Relaxed structures from a DFT study of O on P's site at the In core of the 30° Shockley partial in InP (F-43m)

They can include metastable forms and reference structures, such as a clean host or a free molecule. Learned potentials proposed many of the starting structures, and made any amorphous part.

The defect in the dipole's cell (In288OP287, charge +1), relaxed in r2SCAN:
576
Lattice="22.3452 -20.4671 0.9988 21.172 20.4671 -0.9253 0 0 16.707" pbc="T T T"
P 13.004 9.787 -0.402
In 15.43 10.635 -0.279
In 29.909 10.635 -0.339
P 15.46 13.202 -0.267
P 17.895 6.386 -0.222
P 25.147 6.371 -0.172
In 20.314 7.224 -0.179
In 27.555 7.218 -0.204
P 20.284 9.78 -0.203
P 27.513 9.773 -0.239
In 22.698 10.625 -0.191
P 22.698 13.183 -0.164
In 17.89 14.036 -0.182
In 25.105 14.034 -0.194
P 22.811 2.963 -0.095
In 17.971 3.833 -0.147
In 25.214 3.817 -0.11
P 17.962 16.594 -0.103
P 25.129 16.59 -0.12
In 20.387 17.468 -0.073
In 15.864 0.439 0.038
In 22.952 0.412 0.037
P 13.525 -0.483 0.141
In 20.705 -2.989 0.174
In 13.551 -3.039 0.292
In 27.994 -2.988 0.262
P 30.527 -7.23 0.398
P 32.983 -3.746 0.392
In 11.177 -6.573 0.484
In 32.944 -6.331 0.496
P 11.228 -4.056 0.493
In 32.449 3.885 0.501
P 8.737 -7.289 0.62
In 6.347 -3.008 0.737
In 35.424 -2.919 0.821
P 6.39 -0.444 0.867
O 34.132 2.625 0.886
In 4.056 0.468 0.981
P 42.939 -0.439 1.069
In 40.543 0.425 1.113
P 35.613 -0.382 1.184
P 4.403 3.003 1.233
In 35.893 3.721 1.317
In 6.857 3.832 1.3
P 6.918 6.389 1.418
P 35.899 6.301 1.549
P 9.975 -0.64 1.63
In 9.357 7.202 1.618
P 11.892 2.919 1.718
In 11.793 10.666 1.668
In 14.303 3.822 1.848
P 14.243 6.381 1.767
In 31.151 7.338 1.762
P 16.652 9.787 1.819
P 31.118 9.871 1.751
P 21.526 6.374 1.918
P 28.773 6.379 1.867
In 16.668 7.227 1.855
In 23.938 7.219 1.916
P 23.905 9.777 1.895
In 19.074 10.628 1.883
In 26.313 10.626 1.856
P 19.092 13.187 1.91
P 26.304 13.182 1.881
In 21.507 14.042 1.932
P 31.398 -0.333 2.027
P 19.187 2.973 1.963
P 26.392 2.963 1.993
In 21.6 3.819 1.987
In 28.784 3.807 1.954
P 21.564 16.601 2.013
In 23.977 17.467 1.993
P 24.168 -0.453 2.133
In 12.245 0.406 2.143
In 19.358 0.424 2.143
In 26.558 0.415 2.12
In 21.926 -16.621 2.228
P 16.956 -0.429 2.188
In 33.634 1.003 2.218
P 19.514 -17.486 2.258
P 22 -14.063 2.32
In 24.417 -13.209 2.332
In 21.984 -6.407 2.34
P 21.925 -3.85 2.268
In 17.107 -2.983 2.3
In 24.337 -3.003 2.281
In 17.132 -13.26 2.382
P 17.175 -10.693 2.418
P 24.446 -10.649 2.367
In 19.583 -9.823 2.369
In 26.867 -9.799 2.416
P 19.573 -7.262 2.356
P 26.869 -7.236 2.388
In 14.754 -6.406 2.445
P 14.713 -3.849 2.407
P 29.27 -3.802 2.37
In 31.683 -2.865 2.397
In 29.291 -6.371 2.464
In 9.963 -3.106 2.475
P 31.725 -10.687 2.564
In 12.371 -9.816 2.569
P 12.359 -7.267 2.609
P 34.163 -7.223 2.604
In 7.534 -6.441 2.719
In 36.597 -6.399 2.814
P 7.559 -3.888 2.774
In 7.821 0.427 2.799
P 36.657 -3.836 2.892
In 39.107 -3.016 2.991
P 2.966 -0.439 3.086
In 0.577 0.434 3.131
P 39.37 -0.467 3.194
In 36.983 0.358 3.264
P 8.132 2.928 3.372
P 37.002 2.941 3.474
In 32.302 3.982 3.495
In 34.723 7.237 3.648
In 10.592 3.721 3.745
P 10.582 6.307 3.728
In 13 7.208 3.837
P 13.005 9.783 3.774
P 32.301 6.529 3.856
In 27.56 7.234 3.945
P 27.522 9.791 3.938
In 15.431 10.63 3.899
In 29.917 10.671 3.859
P 15.457 13.195 3.911
P 15.529 2.969 3.974
P 29.977 2.999 4.049
In 17.956 3.816 4.036
P 17.888 6.375 3.957
P 25.152 6.38 4.006
In 20.309 7.22 4
P 20.287 9.779 3.975
In 22.702 10.631 3.985
P 22.714 13.192 4.012
In 17.884 14.033 4
In 25.125 14.051 3.983
In 30.137 0.448 4.127
P 22.81 2.967 4.089
In 25.208 3.825 4.079
P 17.947 16.593 4.085
P 25.188 16.614 4.056
In 20.368 17.46 4.11
P 20.59 -0.441 4.222
P 27.765 -0.449 4.223
In 15.667 0.423 4.239
In 22.983 0.417 4.218
P 23.122 -17.476 4.311
In 18.245 -16.638 4.33
In 25.545 -16.613 4.327
P 25.623 -14.056 4.424
In 20.778 -13.218 4.408
In 23.219 -9.805 4.45
P 23.208 -7.247 4.434
In 18.376 -6.401 4.446
P 18.321 -3.846 4.381
P 25.572 -3.848 4.385
In 20.722 -2.993 4.352
In 27.988 -2.989 4.427
P 13.226 -0.436 4.369
P 18.366 -14.08 4.45
In 28.049 -13.21 4.496
P 20.804 -10.658 4.453
P 28.088 -10.646 4.515
In 15.992 -9.812 4.513
P 15.975 -7.258 4.513
In 25.627 -6.404 4.463
P 32.987 -3.726 4.534
In 13.479 -2.988 4.474
P 13.599 -10.68 4.61
In 30.515 -9.798 4.629
P 30.532 -7.221 4.569
In 11.115 -6.358 4.671
In 32.947 -6.315 4.656
P 11.06 -3.767 4.687
P 8.73 -7.246 4.807
In 6.434 -3.002 4.905
In 35.442 -2.971 4.984
P 6.729 -0.441 4.993
In 4.282 0.426 5.127
In 33.607 0.813 5.066
P 42.885 -0.447 5.266
In 40.504 0.43 5.32
P 35.791 -0.454 5.384
P 4.437 2.981 5.398
In 6.878 3.814 5.456
In 35.892 3.926 5.596
P 6.928 6.378 5.58
P 33.471 3.253 5.728
P 35.975 6.464 5.718
In 9.36 7.203 5.785
In 11.792 10.67 5.839
P 11.843 2.885 5.925
P 14.23 6.358 5.949
In 31.125 7.32 5.945
P 31.12 9.861 5.942
In 14.276 3.792 6.037
P 28.746 6.406 6.048
In 16.658 7.215 6.033
P 16.648 9.778 5.997
In 26.31 10.621 6.033
P 19.189 2.974 6.14
In 28.783 3.852 6.098
P 21.527 6.375 6.095
In 23.939 7.221 6.092
P 23.902 9.776 6.073
In 19.072 10.623 6.06
P 19.094 13.184 6.086
P 26.299 13.176 6.064
In 21.511 14.041 6.106
P 31.537 -0.33 6.196
P 26.4 2.973 6.183
In 21.599 3.82 6.167
P 21.571 16.602 6.183
In 23.983 17.476 6.154
P 16.974 -0.438 6.287
P 24.183 -0.442 6.326
In 19.369 0.424 6.281
In 26.577 0.425 6.301
P 19.474 -17.478 6.407
In 21.896 -16.615 6.391
P 21.988 -14.059 6.492
In 24.405 -13.2 6.507
P 24.442 -10.641 6.541
In 19.612 -9.79 6.548
P 19.586 -7.235 6.539
In 21.998 -6.392 6.52
P 14.713 -3.86 6.532
P 21.936 -3.837 6.454
P 29.278 -3.802 6.533
In 17.105 -2.991 6.456
In 24.348 -2.993 6.459
In 17.203 -13.18 6.552
P 17.204 -10.629 6.6
In 26.866 -9.795 6.594
P 26.871 -7.232 6.562
In 14.76 -6.415 6.599
In 29.295 -6.372 6.636
In 31.693 -2.874 6.551
In 12.107 0.4 6.564
P 31.725 -10.687 6.735
In 12.373 -9.831 6.689
P 12.362 -7.281 6.694
P 34.159 -7.218 6.772
In 7.527 -6.449 6.918
In 9.929 -3.104 6.916
In 36.597 -6.415 6.995
P 7.528 -3.902 6.999
P 36.655 -3.852 7.076
In 39.096 -3.005 7.177
P 2.992 -0.427 7.183
In 7.68 0.442 7.226
In 0.595 0.437 7.263
P 39.326 -0.45 7.409
In 36.962 0.469 7.453
P 8.089 2.963 7.571
P 9.933 -0.63 7.741
P 37.077 3.016 7.662
In 34.766 7.305 7.82
In 10.56 3.741 7.94
In 32.357 3.964 7.899
P 10.572 6.321 7.906
P 13.003 9.789 7.948
P 32.356 6.497 8.009
In 12.995 7.213 8.013
In 29.908 10.648 8.046
P 15.558 2.974 8.149
P 17.896 6.388 8.135
In 27.54 7.234 8.136
P 27.511 9.786 8.122
In 15.432 10.63 8.077
P 15.461 13.197 8.094
In 30.218 0.483 8.243
P 30.017 3.022 8.184
In 17.972 3.835 8.212
P 25.14 6.376 8.19
In 20.316 7.224 8.177
P 20.286 9.78 8.153
In 22.701 10.625 8.164
P 22.701 13.182 8.191
In 17.889 14.039 8.174
In 25.108 14.032 8.162
P 25.131 16.588 8.235
P 22.805 2.965 8.272
In 25.203 3.822 8.263
P 17.957 16.602 8.26
In 20.386 17.469 8.285
P 20.553 -0.431 8.405
P 27.842 -0.431 8.385
In 15.863 0.44 8.393
In 22.96 0.414 8.397
P 23.116 -17.473 8.467
In 18.319 -16.609 8.524
In 25.546 -16.615 8.48
In 20.71 -2.983 8.528
P 13.525 -0.483 8.495
P 18.389 -14.054 8.629
P 25.623 -14.058 8.587
In 20.798 -13.202 8.592
P 20.819 -10.644 8.631
In 23.233 -9.795 8.63
P 23.222 -7.237 8.612
In 18.368 -6.386 8.625
In 25.64 -6.392 8.639
P 18.303 -3.83 8.56
P 25.592 -3.833 8.56
In 13.552 -3.039 8.646
In 28.012 -2.984 8.594
In 28.053 -13.224 8.662
P 28.087 -10.657 8.688
In 15.989 -9.786 8.694
P 15.96 -7.232 8.696
P 30.526 -7.23 8.745
P 32.966 -3.743 8.712
P 13.576 -10.613 8.793
In 30.513 -9.808 8.804
In 11.18 -6.572 8.836
In 32.944 -6.336 8.833
P 11.23 -4.056 8.846
P 8.739 -7.279 8.989
In 6.35 -3.01 9.095
In 35.415 -3.008 9.152
P 6.392 -0.446 9.223
In 4.059 0.468 9.336
P 42.932 -0.437 9.44
P 35.717 -0.448 9.518
In 40.537 0.433 9.497
P 4.403 3.004 9.577
In 6.857 3.832 9.648
In 35.972 3.927 9.787
P 6.916 6.389 9.769
In 33.554 0.69 9.938
P 35.972 6.462 9.892
P 9.975 -0.642 9.985
P 33.551 3.17 10.041
In 9.356 7.201 9.969
In 11.792 10.664 10.018
P 11.891 2.918 10.071
P 14.242 6.382 10.12
In 31.152 7.282 10.119
P 31.135 9.826 10.116
In 14.301 3.823 10.202
P 28.763 6.401 10.22
In 16.667 7.227 10.211
P 16.651 9.787 10.177
In 19.073 10.628 10.236
In 26.314 10.627 10.22
P 26.307 13.183 10.24
P 19.19 2.976 10.323
P 26.437 2.973 10.348
In 28.821 3.852 10.279
P 21.527 6.376 10.276
In 23.938 7.223 10.278
P 23.905 9.779 10.254
P 19.092 13.187 10.263
In 21.508 14.04 10.286
In 23.98 17.466 10.347
P 31.388 -0.424 10.439
In 21.604 3.822 10.354
P 21.568 16.599 10.366
P 16.955 -0.427 10.542
P 24.21 -0.437 10.484
In 12.245 0.406 10.497
In 19.356 0.427 10.496
In 26.611 0.424 10.46
P 19.508 -17.475 10.603
In 21.926 -16.616 10.573
P 21.942 -3.832 10.62
In 24.355 -2.989 10.632
P 22 -14.059 10.673
In 17.209 -13.179 10.73
In 24.418 -13.208 10.684
P 24.446 -10.648 10.72
In 19.614 -9.787 10.721
P 19.59 -7.232 10.708
P 26.864 -7.24 10.741
In 22.001 -6.388 10.692
P 29.256 -3.824 10.719
In 17.107 -2.981 10.654
P 17.205 -10.63 10.77
In 26.867 -9.803 10.769
In 14.755 -6.405 10.799
In 29.287 -6.393 10.816
P 14.713 -3.848 10.761
In 9.965 -3.109 10.83
In 31.684 -2.979 10.767
P 31.723 -10.688 10.915
In 12.376 -9.818 10.921
P 12.359 -7.27 10.963
P 34.158 -7.222 10.952
In 7.538 -6.444 11.09
P 7.561 -3.89 11.135
In 36.592 -6.407 11.173
In 7.824 0.429 11.153
P 36.642 -3.836 11.255
In 39.091 -3.008 11.347
P 2.97 -0.44 11.442
In 0.584 0.435 11.49
P 39.29 -0.446 11.56
In 36.932 0.487 11.646
P 8.131 2.93 11.723
P 37.089 3.027 11.873
In 34.782 7.266 12.021
In 10.59 3.723 12.098
P 10.581 6.308 12.081
P 13.002 9.786 12.128
P 32.371 6.453 12.186
In 12.998 7.21 12.19
In 29.94 10.629 12.23
P 15.525 2.968 12.328
In 32.391 3.917 12.25
P 17.886 6.374 12.312
In 27.564 7.233 12.32
P 20.284 9.779 12.328
P 27.53 9.788 12.299
In 15.428 10.634 12.255
In 22.698 10.632 12.34
P 15.453 13.202 12.272
In 17.882 14.035 12.349
In 25.123 14.051 12.338
P 22.843 2.974 12.446
P 30.027 3.006 12.372
In 17.951 3.816 12.391
In 25.252 3.824 12.447
P 25.161 6.378 12.364
In 20.306 7.221 12.355
P 22.713 13.192 12.366
P 17.945 16.596 12.43
P 25.19 16.613 12.41
In 30.168 0.472 12.532
In 20.37 17.458 12.461
P 20.597 -0.435 12.569
P 27.803 -0.446 12.579
In 15.664 0.422 12.593
In 22.991 0.422 12.558
P 23.134 -17.475 12.651
In 18.335 -16.604 12.713
In 25.554 -16.611 12.673
P 18.326 -3.84 12.734
P 25.582 -3.838 12.74
In 20.728 -2.987 12.704
P 13.224 -0.44 12.723
P 25.623 -14.055 12.778
P 18.389 -14.05 12.81
In 20.8 -13.2 12.769
In 28.049 -13.212 12.85
P 20.815 -10.642 12.808
In 23.23 -9.795 12.806
P 23.215 -7.237 12.789
In 18.381 -6.394 12.801
In 25.634 -6.397 12.819
In 13.478 -2.992 12.829
In 28.001 -2.996 12.787
P 28.086 -10.649 12.869
In 16.002 -9.801 12.874
P 15.978 -7.249 12.869
P 30.524 -7.231 12.927
P 32.969 -3.76 12.917
P 13.602 -10.661 12.974
In 30.513 -9.807 12.985
In 11.116 -6.368 13.029
In 32.946 -6.35 13.021
P 11.06 -3.775 13.042
P 8.739 -7.278 13.168
In 6.434 -2.998 13.26
In 35.41 -2.977 13.342
P 6.734 -0.438 13.346
In 4.289 0.428 13.479
P 42.873 -0.448 13.612
P 35.657 -0.415 13.702
In 40.49 0.431 13.669
P 4.439 2.983 13.751
In 6.88 3.815 13.81
P 6.928 6.379 13.934
In 35.9 3.902 13.99
P 35.974 6.448 14.099
In 9.361 7.203 14.14
In 11.793 10.667 14.198
In 33.551 0.825 14.293
P 11.84 2.884 14.278
P 14.228 6.358 14.302
In 31.185 7.197 14.338
P 31.147 9.764 14.299
In 14.273 3.792 14.39
P 21.528 6.374 14.446
P 28.771 6.389 14.406
In 16.655 7.215 14.386
In 23.94 7.22 14.447
P 16.646 9.778 14.35
P 23.9 9.775 14.425
In 19.07 10.624 14.412
In 26.308 10.618 14.389
P 19.092 13.184 14.435
P 26.298 13.174 14.417
P 19.192 2.972 14.489
P 26.481 2.979 14.54
P 33.486 3.282 14.45
In 21.603 3.819 14.513
In 28.895 3.845 14.514
In 21.509 14.041 14.458
P 21.572 16.6 14.533
In 23.983 17.477 14.505
P 16.974 -0.441 14.639
P 31.403 -0.412 14.646
In 19.369 0.422 14.63
In 26.565 0.427 14.647
In 21.946 -16.611 14.746
P 24.176 -0.44 14.667
P 19.542 -17.485 14.766
P 21.936 -3.836 14.806
In 17.104 -2.994 14.81
In 24.348 -2.992 14.815
P 21.996 -14.055 14.854
In 17.202 -13.187 14.916
In 24.411 -13.198 14.864
P 24.443 -10.641 14.898
In 19.61 -9.791 14.903
P 19.585 -7.235 14.894
P 26.864 -7.237 14.92
In 21.997 -6.392 14.874
P 14.712 -3.865 14.888
P 29.258 -3.82 14.905
In 12.106 0.4 14.918
P 17.202 -10.635 14.959
In 26.866 -9.8 14.95
In 14.757 -6.422 14.958
In 29.287 -6.388 14.998
In 31.687 -2.963 14.965
P 31.726 -10.687 15.092
In 12.373 -9.843 15.063
P 12.36 -7.293 15.054
P 34.159 -7.221 15.139
In 7.527 -6.451 15.264
P 7.528 -3.904 15.35
In 9.928 -3.105 15.269
In 36.589 -6.391 15.351
P 36.638 -3.821 15.438
In 39.094 -3.014 15.525
P 2.995 -0.427 15.53
In 0.599 0.436 15.605
In 7.681 0.446 15.58
P 39.297 -0.461 15.741
In 36.92 0.437 15.857
P 8.088 2.965 15.927
P 37.18 2.974 15.966
P 9.932 -0.63 16.094
In 34.744 7.268 16.212
In 10.56 3.742 16.295
P 10.573 6.322 16.261
P 32.377 6.372 16.438
In 12.995 7.213 16.368
P 15.557 2.973 16.5
P 30.094 3 16.614
P 27.756 -0.447 16.742
In 30.116 0.464 16.7
P 23.132 -17.476 16.832
In 25.557 -16.615 16.84
P 20.546 -0.436 16.754
In 18.381 -16.611 16.866
P 25.627 -14.058 16.944
P 18.299 -3.838 16.914
P 25.578 -3.843 16.917
P 18.385 -14.061 16.992
In 20.792 -13.203 16.953
In 28.056 -13.224 17.018
P 28.088 -10.657 17.044
P 20.814 -10.648 16.987
In 23.227 -9.8 16.987
P 23.214 -7.243 16.967
In 18.362 -6.396 16.981
In 25.631 -6.399 16.998
In 15.98 -9.805 17.056
P 15.956 -7.248 17.053
P 13.572 -10.643 17.161
In 30.514 -9.806 17.162
